Computed values

crystal	system	method	shortest N–Al bond length between adsorbate and surface [angstrom]	shortest N–Ni bond length between adsorbate and surface [angstrom]	intramolecular N–H bond length of the adsorbed species [angstrom]
NH2 adsorbed on Al/Ni-terminated NiAl(110) precovered with 6.4 NH per nm²	0.94 nm² cell	rev-vdW-DF2	1.92	2.06	1.02